Calculated properties

Crystal	Theory	Remark	Result
Pm-3m ScPd3(100) on Pnnm CuSe2(101)	r2SCAN+rVV10	-	work of separation (WoS) 2.50 J/m²; shortest interfacial contact distance 2.42 angstrom; ΔΦ (ScPd3 relative to CuSe2) -1.06 eV
P4/mmm CoPt(001) on Fm-3m Al(100)	r2SCAN+rVV10	-	work of separation (WoS) 4.32 J/m²; shortest interfacial contact distance 2.40 angstrom; ΔΦ (CoPt relative to Al) 0.96 eV
BaMoO4(001) [I41/a] covered by Rb2HgO2(001) [I4/mmm]	r2SCAN+rVV10	-	work of separation (WoS) 0.45 J/m²; shortest interfacial contact distance 2.81 angstrom; interfacial dipole -2.24 eV
Cu2CdSnTe4(001) [I-42m] covered by RuAs2(101) [Pnnm]	r2SCAN+rVV10	-	work of separation (WoS) 1.32 J/m²; shortest interfacial contact distance 2.51 angstrom; interfacial dipole 0.05 eV
CaSe(100) [Fm-3m] covered by Li3As(10-11) [P63/mmc]	r2SCAN+rVV10	-	work of separation (WoS) 0.77 J/m²; shortest interfacial contact distance 2.48 angstrom; interfacial dipole -0.48 eV
NaYS2(10-11) [R-3m] covered by SrSiO3(11-1) [C2/c]	r2SCAN+rVV10	-	work of separation (WoS) 0.71 J/m²; shortest interfacial contact distance 2.19 angstrom; interfacial dipole 0.20 eV
P4mm BaTiO3(110) on P-4m2 AlGaAs2(100) [zincblende (110)]	r2SCAN+rVV10	-	work of separation (WoS) 1.68 J/m²; shortest interfacial contact distance 1.80 angstrom; interfacial dipole -1.74 eV
Cu(111) on CaMoO4(001) (scheelite structure)	r2SCAN+rVV10	this method failed a lab check: a work of adhesion's change between two substrates	interfacial cleavage energy 0.56 J/m²; work of adhesion (capped at twice the metal surface energy) 0.56 J/m²; contact angle 134 °
RuGa2(111) [Fddd] covered by La2O3(110) [Ia-3]	r2SCAN+rVV10	-	work of separation (WoS) 1.33 J/m²; shortest interfacial contact distance 1.92 angstrom; interfacial dipole -3.12 eV
AlInP2(001) [P-4m2] [zincblende (100)] covered by ZrSe3(001) [P21/m]	r2SCAN+rVV10	-	work of separation (WoS) 0.31 J/m²; shortest interfacial contact distance 2.70 angstrom; interfacial dipole 0.26 eV
NbSb2(10-1) [C2/m] covered by Nb4AlC3(0001) [P63/mmc]	r2SCAN+rVV10	-	work of separation (WoS) 2.53 J/m²; shortest interfacial contact distance 2.62 angstrom; ΔΦ (Nb4AlC3 relative to NbSb2) -0.27 eV
Nb(110)/scheelite-type LiYF4(112) interface	r2SCAN+rVV10	this method failed a lab check: a work of adhesion's change between two substrates	interfacial cleavage energy 0.81 J/m²; work of adhesion (capped at twice the metal surface energy) 0.81 J/m²; contact angle 132 °
CdTe(110) [F-43m] covered by ZrS2(0001) [P-3m1]	r2SCAN+rVV10	-	work of separation (WoS) 0.19 J/m²; shortest interfacial contact distance 3.54 angstrom; interfacial dipole 0.13 eV
In(101)/HfO2(110) (polar orthorhombic hafnia type) interface	r2SCAN+rVV10	this method failed a lab check: a work of adhesion's change between two substrates	interfacial cleavage energy 0.94 J/m²; work of adhesion (capped at twice the metal surface energy) 0.94 J/m²; contact angle 36 °
LaSeF(10-12) [P63/mmc] covered by LaInO3(100) [Pnma]	r2SCAN+rVV10	-	work of separation (WoS) 1.62 J/m²; shortest interfacial contact distance 2.21 angstrom; interfacial dipole 0.19 eV
MoP2(010) [Cmc21] covered by Ti2GaN(10-10) [P63/mmc]	r2SCAN+rVV10	-	work of separation (WoS) 1.53 J/m²; shortest interfacial contact distance 2.37 angstrom; ΔΦ (Ti2GaN relative to MoP2) -0.90 eV